Relaxed structures from a DFT study of interstitial H near the interface of Al2O3 on cation-terminated In0.5Ga0.5As(001)

They can include metastable forms and reference structures, such as a clean host or a free molecule. Learned potentials proposed many of the starting structures, and made any amorphous part.

A periodic cell (Al58As48Ga28H3In28O98, charge +1), relaxed in r2SCAN:
263
Lattice="11.849 0 0 0 11.7451 0 0.4268 0.5867 31.418" pbc="T T T"
In 6.541 5.63 0.019
In 0.478 0.104 0.062
Ga 9.111 3.134 0.106
O 7.904 10.598 0.136
Ga 2.681 3.308 0.246
In 11.441 6.608 0.278
In 6.151 0.058 0.459
Ga 2.929 9.162 0.859
Ga 8.996 9.276 0.861
As 4.401 4.742 1.518
As 7.666 1.809 1.662
As 10.275 4.711 1.666
As 7.552 7.467 1.75
As 1.698 1.663 1.828
As 1.565 7.465 1.834
As 10.571 10.78 1.894
As 4.441 10.627 2.007
In 0.07 3.218 3.121
In 5.942 3.269 3.077
Ga 9.04 0.367 3.227
Ga 3.124 6.082 3.191
Ga 8.902 6.073 3.246
In 6.019 8.963 3.285
In 0.105 9.113 3.322
Ga 3.026 0.347 3.396
As 1.708 4.635 4.638
As 7.656 10.541 4.628
As 4.481 1.8 4.72
As 10.329 1.842 4.718
As 7.539 4.629 4.697
As 4.354 7.594 4.735
As 10.316 7.572 4.68
As 1.708 10.547 4.8
In 6.056 0.246 6.131
In 0.114 6.125 6.117
Ga 8.978 9.076 6.13
In 11.907 0.312 6.161
Ga 3.058 3.219 6.157
Ga 8.94 3.229 6.185
In 5.994 6.137 6.169
Ga 3.049 9.081 6.231
As 7.608 1.728 7.648
As 1.688 1.757 7.63
As 4.4 4.675 7.646
As 10.339 4.688 7.622
As 1.672 7.596 7.648
As 7.6 7.631 7.618
As 10.323 10.55 7.615
As 4.44 10.562 7.644
Ga 3.053 0.285 9.082
Ga 8.975 0.26 9.097
In 6.006 3.209 9.1
In 11.925 3.209 9.098
Ga 3.042 6.134 9.096
Ga 8.978 6.164 9.066
In 6.01 9.08 9.113
In 11.911 9.081 9.082
As 1.66 10.563 10.539
As 10.34 1.724 10.578
As 4.404 1.75 10.573
As 1.663 4.698 10.57
As 7.614 4.707 10.551
As 4.417 7.579 10.572
As 10.339 7.596 10.571
As 7.613 10.543 10.582
Ga 3.006 9.057 11.95
In 6.044 0.315 12.026
Ga 3.027 3.23 12.004
Ga 8.982 3.239 11.995
Ga 8.965 9.046 12.015
In 11.936 0.262 12.062
In 6.032 6.145 12.074
In 11.93 6.145 12.07
As 4.386 10.514 13.36
As 1.655 1.811 13.498
As 7.625 1.831 13.49
As 10.361 4.638 13.542
As 4.392 4.671 13.507
As 1.668 7.651 13.531
As 10.303 10.501 13.496
As 7.663 7.587 13.569
Ga 3.072 12.014 14.764
Ga 8.989 0.317 14.882
Ga 3.016 6.135 14.943
In 6.012 9.159 14.861
In 5.954 3.2 15.002
Ga 9.001 6.043 15.04
In 11.815 8.998 15.013
In 11.939 3.225 15.1
As 1.567 10.697 16.243
As 4.473 1.498 16.347
As 7.444 10.806 16.291
As 4.528 7.581 16.358
As 10.365 1.601 16.497
As 7.634 4.551 16.527
As 1.706 4.761 16.524
As 10.346 7.489 16.654
Ga 3.022 9.166 17.365
Ga 8.744 9.176 17.486
Ga 3.034 2.951 17.62
In 6.453 6.476 17.794
In 0.391 0.511 18.043
Ga 8.885 2.853 17.999
In 6.092 0.443 18.274
In 12.045 6.139 18.321
O 1.815 7.768 18.309
O 7.391 8.205 18.388
O 1.613 2.131 18.588
H 2.528 7.107 18.672
O 7.864 1.533 18.923
O 4.298 3.407 18.931
H 9.669 3.755 18.997
O 2.863 10.026 19.079
O 8.766 10.213 19.108
O 3.389 6.16 19.518
O 4.346 0.747 19.596
Al 1.429 9.008 19.606
O 11.567 9.311 19.734
O 5.751 10.292 19.672
O 0.739 4.631 19.76
Al 4.576 4.904 19.776
O 6.068 5.883 19.785
Al 7.244 9.336 19.761
O 11.701 11.747 19.989
Al 1.161 2.958 20.078
Al 10.224 10.655 20.111
Al 4.08 10.834 20.155
O 11.792 6.944 20.445
Al 4.391 2.3 20.57
Al 8.034 1.502 20.743
O 11.473 2.506 20.812
O 6.293 2.268 20.885
O 2.302 8.346 20.973
O 9.593 0.499 21.109
O 2.608 2.946 21.092
Al 3.138 6.85 21.085
O 7.236 8.24 21.186
Al 0.488 5.512 21.255
Al 11.049 8.343 21.311
O 4.737 4.085 21.358
Al 6.242 6.745 21.368
O 9.654 9.519 21.356
O 8.598 3.118 21.501
Al 11.444 0.86 21.654
O 3.225 10.649 21.794
Al 6.768 3.717 21.915
O 7.357 11.966 21.912
Al 10.324 3.299 21.953
O 2.149 5.668 21.986
O 4.604 6.947 22.015
O 4.332 1.241 22.162
O 10.991 4.919 22.24
O 1.276 0.938 22.39
Al 3.099 4.09 22.447
O 6.964 5.462 22.356
O 9.952 7.403 22.463
Al 8.55 8.563 22.478
O 0.369 9.087 22.482
Al 2.188 9.284 22.492
Al 6.005 1.121 22.62
Al 8.995 11.535 22.813
Al 2.907 12.142 22.808
O 10.878 11.452 23.031
O 11.043 2.317 23.245
O 6.544 2.724 23.361
Al 10.305 6.046 23.504
O 1.637 3.759 23.611
O 2.909 8.101 23.632
O 8.59 9.981 23.634
O 4.194 4.756 23.714
Al 1.075 2.069 23.803
O 7.659 7.703 23.811
Al 11.822 10.228 23.81
O 8.854 1.2 23.95
Al 3.852 6.568 23.864
Al 7.274 6.018 24.062
O 1.809 10.328 24.069
O 8.97 5.189 24.238
O 6.192 0.479 24.373
O 2.831 1.291 24.358
O 11.791 6.369 24.439
Al 7.347 1.8 24.616
Al 1.216 5.118 24.741
O 5.356 6.841 24.724
Al 10.341 1.684 24.907
Al 2.427 8.982 25.104
Al 8.215 8.952 25.08
O 12.121 1.451 25.237
Al 5.081 4.584 25.246
O 6.829 4.778 25.246
O 11.046 9.552 25.228
O 2.664 5.959 25.258
O 6.395 9.553 25.376
O 9.507 7.56 25.548
Al 8.571 4.149 25.71
Al 11.433 7.77 25.713
O 10.274 3.366 25.776
Al 6.107 11.228 25.848
Al 3.72 1.435 25.893
Al 5.438 8.176 25.904
O 4.675 2.982 25.97
O 7.862 2.529 26.08
O 1.272 8.313 26.219
O 3.76 8.752 26.211
O 9.773 0.497 26.263
O 1.076 4.3 26.313
O 4.594 11.774 26.537
O 8.622 9.7 26.683
Al 10.313 10.506 26.701
Al 0.765 1.043 26.848
O 4.571 5.333 26.887
Al 2.658 5.097 27.034
O 2.422 1.477 27.128
Al 11.452 3.665 27.094
Al 9.406 6.648 27.056
O 11.171 6.557 27.052
O 6.61 7.468 27.077
O 12.12 11.167 27.06
O 6.972 12.052 27.196
O 8.754 5.037 27.258
Al 8.487 1.269 27.369
Al 2.628 8.088 27.601
Al 4.896 3.641 27.747
O 11.573 2.066 27.867
O 1.948 6.445 27.987
Al 7.656 8.835 28.028
Al 5.636 6.319 28.117
O 3.144 3.797 28.212
O 10.842 9.444 28.209
O 4.199 7.544 28.392
O 6.067 9.703 28.42
Al 5.443 12.076 28.36
O 4.945 2.068 28.473
O 8.845 2.654 28.544
O 6.302 4.599 28.472
Al 12.136 6.201 28.456
O 8.888 7.462 28.463
Al 12.231 10.409 28.622
Al 8.049 4.209 28.726
O 11.779 4.489 28.69
O 1.98 9.514 28.686
Al 3.111 1.937 28.766
O 9.261 12.036 28.81
O 3.735 11.884 29.147
Al 10.571 1.416 29.227
Al 5.215 8.554 29.423
Al 10.01 8.47 29.463
O 8.45 9.496 29.518
O 6.212 7.105 29.737
O 11.453 7.181 29.682
O 11.767 11.769 29.717
Al 3.042 10.458 29.765
Al 8.106 11.154 29.797
O 6.545 12.009 29.833
O 1.743 2.123 29.917
Al 0.66 3.529 30.028
O 8.348 4.743 30.438
O 10.911 2.674 30.574
O 4.197 9.362 30.582
H 4.149 3.245 30.696
O 1.51 4.647 31.071
O 10.471 8.812 31.183
O 2.151 10.765 31.248

A periodic cell (Al58As48Ga28H3In28O98, net moment 1 μB), relaxed in r2SCAN:
263
Lattice="11.849 0 0 0 11.7451 0 0.4268 0.5867 31.418" pbc="T T T"
In 6.543 5.627 0.018
In 0.476 0.11 0.058
Ga 9.113 3.132 0.099
O 7.897 10.598 0.128
Ga 2.677 3.307 0.237
In 11.447 6.608 0.27
In 6.152 0.065 0.453
Ga 8.994 9.279 0.848
Ga 2.929 9.171 0.861
As 4.403 4.74 1.514
As 7.67 1.811 1.659
As 10.28 4.712 1.658
As 7.557 7.468 1.743
As 1.702 1.665 1.825
As 1.569 7.467 1.829
As 10.57 10.78 1.886
As 4.447 10.632 2.006
In 0.077 3.223 3.117
In 5.949 3.273 3.076
Ga 9.046 0.369 3.224
Ga 3.131 6.085 3.187
Ga 8.91 6.077 3.24
In 6.028 8.966 3.281
In 0.108 9.117 3.317
Ga 3.033 0.352 3.393
As 1.718 4.638 4.632
As 7.665 10.543 4.624
As 4.49 1.801 4.717
As 10.338 1.843 4.711
As 7.551 4.631 4.69
As 4.363 7.595 4.728
As 10.324 7.573 4.674
As 1.715 10.55 4.791
In 6.067 0.25 6.131
In 0.126 6.13 6.115
Ga 8.988 9.077 6.128
In 11.92 0.316 6.158
Ga 3.07 3.222 6.155
Ga 8.954 3.232 6.181
In 6.008 6.141 6.164
Ga 3.06 9.085 6.225
As 7.624 1.732 7.641
As 1.702 1.761 7.624
As 4.419 4.676 7.637
As 10.356 4.689 7.615
As 1.685 7.603 7.64
As 7.611 7.634 7.612
As 4.451 10.562 7.636
As 10.338 10.551 7.606
Ga 3.067 0.286 9.081
Ga 8.994 0.264 9.093
In 6.027 3.213 9.101
In 11.943 3.215 9.102
Ga 3.064 6.142 9.086
Ga 8.993 6.165 9.061
In 6.022 9.084 9.114
In 11.926 9.086 9.085
As 7.638 4.707 10.545
As 1.677 10.568 10.535
As 10.361 1.723 10.57
As 4.422 1.75 10.564
As 1.692 4.708 10.554
As 4.433 7.58 10.568
As 10.352 7.597 10.559
As 7.633 10.546 10.568
In 6.071 0.319 12.021
Ga 3.056 3.245 11.998
Ga 9.006 3.236 12
Ga 3.013 9.05 11.956
Ga 8.982 9.051 12.013
In 11.956 0.266 12.071
In 6.058 6.149 12.071
In 11.958 6.154 12.057
As 4.402 10.52 13.343
As 1.677 1.836 13.477
As 7.643 1.829 13.488
As 10.398 4.644 13.517
As 4.431 4.671 13.5
As 1.657 7.671 13.531
As 10.327 10.495 13.486
As 7.686 7.588 13.56
Ga 3.098 0.296 14.743
Ga 9.01 0.305 14.877
Ga 3.046 6.155 14.909
In 6.063 9.193 14.854
In 6.005 3.225 15.032
Ga 9.087 6.08 15.036
In 11.95 3.229 15.105
In 11.808 9.012 15.071
As 1.606 10.743 16.19
As 4.519 1.49 16.331
As 4.469 7.662 16.299
As 7.49 10.79 16.316
As 10.399 1.574 16.484
As 7.772 4.529 16.484
As 1.789 4.73 16.478
As 10.401 7.442 16.688
Ga 2.882 9.104 17.398
H 4.784 5.63 17.511
Ga 8.74 9.085 17.488
Ga 3.082 2.924 17.625
In 6.49 6.321 17.817
In 0.441 0.491 18.026
Ga 8.923 2.799 17.998
O 1.535 8.027 18.146
In 6.085 0.409 18.294
In 0.549 6.193 18.322
O 7.316 8.146 18.344
O 1.627 2.141 18.578
O 7.867 1.498 18.92
O 4.328 3.325 18.956
H 9.679 3.681 19.024
O 2.804 10.053 19.086
O 8.741 10.121 19.121
O 3.355 6.04 19.541
O 4.345 0.711 19.604
Al 1.364 8.994 19.596
Al 4.601 4.872 19.733
Al 7.201 9.272 19.736
O 5.723 10.249 19.66
O 0.745 4.631 19.775
O 6.119 5.824 19.845
O 11.508 9.339 19.827
O 11.669 11.764 19.946
Al 1.171 2.962 20.073
Al 10.195 10.639 20.117
Al 4.047 10.798 20.144
O 11.835 6.975 20.477
Al 4.389 2.27 20.572
Al 8.034 1.491 20.745
O 11.485 2.504 20.815
O 6.294 2.22 20.89
Al 3.124 6.83 21.025
O 2.298 8.342 20.952
O 9.593 0.494 21.105
O 2.613 2.934 21.096
O 7.221 8.215 21.19
Al 0.492 5.524 21.26
Al 11.032 8.351 21.339
O 4.767 4.05 21.354
Al 6.226 6.718 21.389
O 9.621 9.555 21.421
O 8.591 3.109 21.494
Al 11.445 0.847 21.626
O 3.22 10.632 21.803
Al 10.319 3.293 21.938
Al 6.715 3.711 21.9
O 7.364 11.939 21.913
O 2.149 5.676 22.016
O 4.579 6.947 22.009
O 4.327 1.221 22.169
O 10.984 4.917 22.232
O 1.27 0.925 22.383
Al 3.104 4.09 22.429
O 6.952 5.444 22.388
O 9.922 7.398 22.467
Al 8.52 8.564 22.491
O 0.365 9.065 22.519
Al 2.183 9.262 22.477
Al 6.007 1.103 22.603
Al 8.999 11.498 22.8
Al 2.9 12.123 22.811
O 10.883 11.451 23.03
O 11.035 2.326 23.247
O 6.541 2.71 23.352
Al 10.304 6.035 23.49
O 1.634 3.749 23.606
O 2.905 8.105 23.641
O 4.191 4.751 23.7
O 8.569 9.973 23.669
Al 1.064 2.064 23.786
Al 3.835 6.563 23.814
O 7.63 7.694 23.829
Al 11.828 10.232 23.817
O 8.856 1.175 23.943
Al 7.296 5.996 24.064
O 1.811 10.336 24.075
O 8.978 5.184 24.251
O 6.19 0.469 24.371
O 2.822 1.288 24.355
O 11.781 6.364 24.437
Al 7.351 1.788 24.596
Al 1.212 5.109 24.725
O 5.313 6.812 24.741
Al 10.337 1.673 24.891
Al 8.196 8.943 25.095
Al 2.422 8.985 25.103
O 12.116 1.445 25.228
Al 5.068 4.638 25.243
O 11.042 9.553 25.234
O 6.827 4.783 25.263
O 2.659 5.942 25.256
O 6.375 9.545 25.392
O 9.494 7.564 25.556
Al 8.564 4.137 25.713
Al 11.426 7.768 25.704
O 10.261 3.35 25.782
Al 6.099 11.227 25.844
Al 3.716 1.455 25.879
Al 5.418 8.161 25.9
O 4.655 3.015 25.966
O 7.852 2.516 26.069
O 1.266 8.311 26.219
O 3.749 8.756 26.223
O 9.771 0.491 26.265
O 1.061 4.3 26.307
O 4.593 11.795 26.537
O 8.611 9.697 26.696
Al 10.306 10.501 26.697
Al 0.763 1.041 26.836
O 4.559 5.349 26.906
Al 2.645 5.099 27.02
O 11.162 6.559 27.05
O 2.417 1.481 27.121
Al 11.444 3.659 27.086
Al 9.398 6.644 27.056
O 6.593 7.468 27.085
O 12.118 11.167 27.062
O 6.967 12.044 27.202
O 8.752 5.031 27.261
Al 8.481 1.265 27.36
Al 2.62 8.088 27.6
Al 4.883 3.652 27.738
O 11.574 2.062 27.867
O 1.941 6.444 27.986
Al 7.647 8.83 28.034
Al 5.622 6.322 28.127
O 3.128 3.8 28.209
O 10.837 9.443 28.21
Al 12.129 6.197 28.447
O 4.186 7.551 28.409
O 6.071 9.704 28.442
Al 5.436 12.091 28.352
O 4.938 2.08 28.47
O 8.831 2.65 28.54
O 6.294 4.602 28.478
O 8.881 7.455 28.467
Al 12.226 10.408 28.62
Al 8.039 4.206 28.723
O 11.77 4.486 28.685
O 1.974 9.515 28.693
Al 3.104 1.943 28.755
O 9.255 12.034 28.81
O 3.73 11.89 29.144
Al 10.569 1.409 29.221
Al 5.209 8.557 29.432
Al 10.007 8.467 29.46
O 8.449 9.49 29.524
O 6.203 7.106 29.747
O 11.449 7.175 29.679
O 11.762 11.766 29.719
Al 3.038 10.464 29.764
Al 8.093 11.15 29.786
O 6.537 12.019 29.83
O 1.742 2.124 29.917
Al 0.657 3.528 30.017
O 8.345 4.74 30.436
O 10.909 2.67 30.569
O 4.194 9.372 30.588
H 4.149 3.253 30.688
O 1.505 4.645 31.066
O 10.476 8.811 31.178
O 2.152 10.775 31.251

A periodic cell (Al58As48Ga28H3In28O98, net moment 1 μB), relaxed in r2SCAN:
263
Lattice="11.849 0 0 0 11.7451 0 0.4268 0.5867 31.418" pbc="T T T"
In 6.549 5.651 0.022
In 0.535 0.1 0.109
Ga 9.102 3.132 0.087
O 7.905 10.591 0.159
Ga 2.7 3.329 0.266
In 11.448 6.591 0.281
In 6.152 0.048 0.488
Ga 2.949 9.142 0.867
Ga 9 9.267 0.874
As 4.411 4.756 1.513
As 7.666 1.814 1.652
As 10.263 4.701 1.658
As 1.717 1.68 1.846
As 1.565 7.456 1.828
As 7.547 7.47 1.756
As 10.578 10.778 1.888
As 4.438 10.617 2.022
In 0.052 3.212 3.125
In 5.936 3.265 3.073
Ga 9.038 0.364 3.218
Ga 3.113 6.073 3.192
Ga 8.892 6.065 3.245
In 6.011 8.952 3.301
In 0.099 9.103 3.319
Ga 3.021 0.337 3.411
As 1.698 4.626 4.625
As 7.65 10.539 4.612
As 4.475 1.795 4.713
As 10.314 1.832 4.712
As 7.524 4.624 4.689
As 4.336 7.58 4.731
As 10.303 7.565 4.664
As 1.69 10.538 4.795
In 6.04 0.231 6.123
In 0.094 6.111 6.102
Ga 8.958 9.065 6.12
In 11.884 0.295 6.164
Ga 3.039 3.205 6.151
Ga 8.919 3.217 6.178
In 5.969 6.12 6.173
Ga 3.024 9.064 6.228
As 1.663 1.749 7.612
As 7.583 1.718 7.628
As 4.37 4.658 7.637
As 10.319 4.678 7.595
As 1.635 7.582 7.629
As 7.574 7.624 7.598
As 4.415 10.546 7.617
As 10.293 10.533 7.603
Ga 8.95 6.147 9.044
Ga 8.939 0.246 9.085
Ga 3.021 0.261 9.061
In 5.979 3.189 9.095
In 11.89 3.195 9.085
Ga 2.993 6.112 9.084
In 5.967 9.058 9.101
In 11.867 9.052 9.08
As 4.368 1.723 10.541
As 10.298 1.717 10.548
As 7.599 4.687 10.517
As 4.365 7.555 10.537
As 1.622 10.542 10.501
As 1.611 4.682 10.561
As 10.286 7.573 10.56
As 7.563 10.53 10.55
Ga 2.942 9.02 11.927
In 11.886 0.236 12.018
In 5.998 0.292 12.016
Ga 2.985 3.196 11.977
Ga 8.946 3.221 11.995
In 5.991 6.114 12.017
Ga 8.894 9.027 12.002
In 11.86 6.114 12.08
As 4.33 10.484 13.312
As 1.607 1.767 13.449
As 4.389 4.615 13.438
As 10.236 10.507 13.434
As 7.579 1.807 13.472
As 1.597 7.634 13.508
As 7.558 7.571 13.529
As 10.285 4.62 13.566
Ga 3.008 11.959 14.734
Ga 3.013 6.096 14.843
Ga 8.936 0.287 14.876
In 5.928 9.148 14.856
In 5.91 3.155 15.004
Ga 8.881 6.056 15.041
In 11.694 8.993 14.975
In 11.901 3.168 15.075
As 1.52 10.633 16.179
As 4.444 1.408 16.323
As 4.376 7.597 16.292
As 7.361 10.789 16.28
As 1.804 4.644 16.401
As 10.324 1.563 16.49
As 7.49 4.557 16.57
As 10.209 7.505 16.573
Ga 2.711 8.956 17.435
Ga 8.59 9.098 17.441
Ga 3.086 2.902 17.6
In 6.112 6.434 17.846
Ga 8.767 2.793 17.944
In 0.431 0.444 17.981
In 11.988 5.962 18.006
O 1.502 7.685 18.181
In 5.995 0.342 18.296
O 7.221 8.124 18.361
O 1.587 2.143 18.543
H 2.998 6.361 18.682
O 7.814 1.394 18.886
O 4.34 3.181 18.989
H 9.509 3.584 19.067
O 2.67 9.863 19.095
O 8.673 10.094 19.116
O 3.705 6.186 19.32
O 4.191 0.624 19.656
O 0.734 4.697 19.734
Al 1.188 8.564 19.673
Al 7.14 9.261 19.721
O 5.639 10.201 19.656
O 11.425 9.309 19.793
O 6.208 5.72 19.862
O 11.639 11.745 19.903
Al 1.067 3.008 19.985
Al 5.461 4.117 19.972
Al 10.149 10.628 20.055
Al 3.924 10.665 20.094
O 6.755 3.036 20.547
Al 3.936 2.144 20.599
O 11.981 7.144 20.596
Al 8.113 1.63 20.668
O 11.485 2.472 20.835
Al 3.308 6.711 20.93
O 2.421 8.197 20.945
O 9.57 0.494 21.072
O 2.376 2.852 21.13
Al 0.575 5.609 21.21
O 7.231 8.215 21.19
O 4.557 3.777 21.421
Al 6.304 6.678 21.362
Al 11.01 8.434 21.391
O 9.606 9.633 21.452
Al 11.502 0.785 21.553
O 8.866 3.083 21.717
O 7.247 0.474 21.789
O 3.229 10.556 21.795
O 2.257 5.611 21.883
O 4.674 6.872 21.995
Al 10.548 3.335 22.054
Al 7.267 3.755 22.095
O 4.295 1.17 22.186
O 11.101 5.001 22.242
O 1.282 0.851 22.438
Al 3.09 4.049 22.436
O 7.053 5.48 22.434
Al 2.244 9.165 22.413
O 9.924 7.451 22.477
Al 8.506 8.612 22.491
O 0.427 9.127 22.502
Al 5.925 1.079 22.748
Al 9.066 11.534 22.747
Al 2.874 11.97 22.905
O 10.918 11.472 22.986
O 6.605 2.679 23.319
O 11.16 2.4 23.373
Al 10.34 6.094 23.504
O 1.69 3.753 23.65
O 2.958 8.083 23.637
O 8.524 10.06 23.637
O 4.219 4.754 23.71
Al 1.12 2.049 23.818
Al 3.902 6.549 23.813
Al 11.92 10.309 23.801
O 8.939 1.165 23.936
O 7.678 7.759 23.858
Al 7.259 6.09 24.137
O 1.924 10.375 24.055
O 9.006 5.234 24.267
O 6.236 0.47 24.423
O 2.872 1.26 24.39
O 11.826 6.404 24.446
Al 7.445 1.764 24.587
Al 1.24 5.126 24.747
O 5.407 6.859 24.694
Al 10.398 1.698 24.94
Al 2.489 8.993 25.081
Al 8.242 9.016 25.089
Al 5.098 4.558 25.232
O 6.849 4.769 25.243
O 11.105 9.618 25.206
O 12.176 1.406 25.267
O 2.69 5.966 25.257
O 6.421 9.582 25.408
O 9.559 7.627 25.55
Al 8.605 4.165 25.723
Al 11.477 7.814 25.703
O 10.305 3.377 25.824
Al 3.743 1.438 25.924
Al 5.475 8.187 25.889
Al 6.149 11.239 25.922
O 7.909 2.531 26.038
O 4.698 2.979 25.986
O 1.318 8.356 26.203
O 3.806 8.763 26.205
O 9.81 0.527 26.303
O 1.096 4.319 26.329
O 4.633 11.797 26.586
O 8.658 9.748 26.69
Al 10.363 10.536 26.699
Al 0.811 1.049 26.881
O 4.598 5.348 26.865
Al 2.686 5.124 27.02
O 11.208 6.596 27.049
Al 9.444 6.689 27.044
Al 11.487 3.675 27.124
O 6.643 7.479 27.062
O 12.164 11.178 27.09
O 2.459 1.496 27.167
O 8.759 5.092 27.25
O 7.013 12.087 27.245
Al 8.522 1.322 27.401
Al 2.668 8.108 27.588
Al 4.913 3.673 27.753
O 11.611 2.071 27.898
O 1.978 6.473 27.977
Al 7.69 8.865 28.029
Al 5.656 6.347 28.107
O 3.165 3.833 28.218
O 10.878 9.456 28.207
O 4.232 7.559 28.389
O 6.1 9.715 28.414
Al 5.471 12.128 28.397
O 4.971 2.112 28.505
O 8.764 2.718 28.524
O 6.3 4.645 28.482
Al 12.168 6.225 28.451
O 8.918 7.495 28.456
Al 0.435 10.391 28.631
Al 8.042 4.274 28.724
O 11.802 4.514 28.708
O 2.037 9.525 28.686
Al 3.139 1.978 28.802
O 9.304 12.107 28.871
O 3.767 11.921 29.187
Al 10.694 1.361 29.278
Al 5.249 8.572 29.421
Al 10.038 8.492 29.465
O 8.493 9.541 29.504
O 6.251 7.132 29.729
O 11.492 7.21 29.677
O 11.842 11.739 29.746
Al 3.085 10.478 29.778
Al 8.139 11.192 29.818
O 1.752 2.143 29.931
O 6.565 12.022 29.858
Al 0.674 3.551 30.051
O 8.36 4.787 30.438
O 10.931 2.675 30.574
O 4.236 9.374 30.585
H 4.136 3.237 30.699
O 1.526 4.669 31.089
O 10.472 8.801 31.191
O 2.181 10.755 31.256
